DFT results

r2SCAN meta-GGA predicts that Cd5SSe3Te in No. 160 (-1.2% uniaxial deformation along [11-20]) has a mean lateral strain ε_lat of 0.416 %.
HSE06 hybrid DFT predicts that CaCd2Te5Zn2 in No. 160 (+0.75% uniaxial deformation along [0001]) has a mean lateral strain ε_lat of -0.220 %.
r2SCAN meta-GGA predicts that CGe4Sn3 in No. 156 (+2% uniaxial deformation along [0001]) has a mean lateral strain ε_lat of -0.316 %.
r2SCAN meta-GGA predicts that BaMgAl in I4/mmm (+2% uniaxial strain along [110]) has a mean lateral strain ε_lat of -0.476 %.
HSE06 hybrid DFT predicts that Hf2CN4 in P-3m1 (+1% uniaxial strain along [0001]) has a mean lateral strain ε_lat of -0.275 %.
r2SCAN meta-GGA gives α-N2SZr2 (-0.8% uniaxial deformation along [0001]) a mean lateral strain ε_lat of 0.192 %.
r2SCAN+D3(BJ) predicts that beta-arsenic telluride (-1.5% uniaxial deformation along [0001]) has a mean lateral strain ε_lat of 0.287 %.
r2SCAN meta-GGA predicts that 4H-zinc sulfide (-2.4% uniaxial deformation along [11-20]) has a mean lateral strain ε_lat of 0.686 %.
r2SCAN meta-GGA gives tellurium trioxide in No. 167 (+1% uniaxial deformation along [0001]) a mean lateral strain ε_lat of -0.432 %.
r2SCAN meta-GGA predicts that δ-Al3Ni2 in No. 164 (-3% uniaxial deformation along [11-20]) has a mean lateral strain ε_lat of 0.746 %.
r2SCAN meta-GGA predicts that InMn in No. 191 (+2% uniaxial deformation along [11-20]) has a mean lateral strain ε_lat of -0.404 %.
r2SCAN meta-GGA gives TaNbCuAl3 in R3m (-1% uniaxial strain along [1-100]) a mean lateral strain ε_lat of 0.182 %.